{"formula": "oxygen vacancy near the a-Al2O3/β-Ga2O3(-201) interface", "case": "site 6.0 Å inside β-Ga2O3, measured from interface 1, coordinated by 4 Ga", "xc": "HISS", "remark": "one site in one model; a metastable level in HSE06; the same calculation in HSE06 missed its lab check", "transition level above valence band of β-Ga2O3 (+2/+1) [eV]": 4.33, "transition level above valence band of β-Ga2O3 (+1/0) [eV]": 3.60}
{"formula": "Al on Ga's site with added H near the interface of amorphous SiO2 on β-Ga2O3(-201)", "case": "at a depth of 2.5 Å inside the β-Ga2O3, measured from interface 1", "xc": "HSE06 hybrid DFT", "remark": "one site in one model; a metastable level; involves a charge at which the stack's own anions bond to each other; its depth differs with its charge; this method missed its lab check", "transition level above valence band of β-Ga2O3 (+3/+2) [eV]": 1.38}